DFT results

We ran HSE06 hybrid DFT on Cu4Pt3 (space group No. 160) (ε_biax = +2% in the (0001) plane) and found that its computed VBM–CBM gap is 0.00 eV.

When CdGeTe (space group No. 156) is calculated with MS-PBEl, the computed VBM–CBM gap is 0.00 eV.

We ran HSE12s on ordered FeCoSi0.25Ge0.75 (space group No. 2) and found that its computed VBM–CBM gap is 0.00 eV.

We ran HSE12s on ZnPtHfMg (space group No. 216) and found that its computed VBM–CBM gap is 0.00 eV.

When La5Lu3Sb8 (space group R-3m) is calculated with HSEsol, the computed VBM–CBM gap is 0.00 eV.

We ran PBEsol+D3(BJ) on Ge3Cl8 (space group No. 219) (under an applied pressure of 6 GPa) and found that its computed VBM–CBM gap is 3.71 eV.

We ran HSE06+D3(BJ) on C30H32N2O2 (space group No. 2) (under an applied pressure of 4 GPa) (remark: doubtful: the cell isn't fully relaxed) and found that its computed VBM–CBM gap is 1.33 eV.

When Bi2SO5 (space group No. 1) is calculated with vdW-DF-cx, the computed VBM–CBM gap is 1.65 eV.

When CePt2Al3 (space group P6/mmm) is calculated with DFT-LDA, the computed VBM–CBM gap is 0.00 eV.

When InMgF5 (space group No. 71) is calculated with AM05, the computed VBM–CBM gap is 3.80 eV.

When ordered Sr0.5Ca0.5S2 (space group No. 12) is calculated with GW (G₀W₀@r²SCAN), the computed VBM–CBM gap is 2.37 eV.

When Hg4CdMgS6 (space group No. 8) (ε_[100] = -0.8%, uniaxial) is calculated with HSE06 hybrid DFT, the computed VBM–CBM gap is 1.36 eV.

When Sn3AsO4F3 (space group No. 146) is calculated with LAK, the computed VBM–CBM gap is 3.99 eV.

We ran CAM-B3LYP on TaNi2LuO6 (space group No. 146) and found that its computed VBM–CBM gap is 7.89 eV.

When SnTl2Cl6 (space group No. 225) (ε_biax = -0.75% in the (001) plane) is calculated with DFT-LDA, the computed VBM–CBM gap is 1.84 eV.

When ScYS (space group No. 129) is calculated with HSE03, the computed VBM–CBM gap is 0.00 eV.

We ran r2SCAN meta-GGA on Ca2HgO3 (space group Immm) and found that its computed VBM–CBM gap is 1.01 eV.

We ran rev-vdW-DF2 on V2MgO2F8 (space group No. 12) (ε_biax = -2% in the (001) plane) and found that its computed VBM–CBM gap is 3.20 eV.

We ran HSE06 hybrid DFT on Al6PSb5 (space group No. 47) (under an applied pressure of 6 GPa) and found that its computed VBM–CBM gap is 0.00 eV.

When C20H17N3O3 (space group P1) (at 0.5 GPa) is calculated with CAM-B3LYP, the computed VBM–CBM gap is 6.89 eV.

When Al4Ag2PtIr (space group No. 99) (ε_[100] = +1.5%, uniaxial) is calculated with r2SCAN meta-GGA, the computed VBM–CBM gap is 0.00 eV.

We ran r2SCAN meta-GGA on TaRb2FrTe4 (space group No. 121) and found that its computed VBM–CBM gap is 1.65 eV.

We ran DFT-LDA on Cs2GeCl5Br (space group No. 107) (under uniaxial strain of +3% in the [001] direction, other dimensions fixed) and found that its computed VBM–CBM gap is 1.96 eV.

When Nd2Co2Al (space group Immm) (at 10 GPa) is calculated with SOGGA, the computed VBM–CBM gap is 0.00 eV.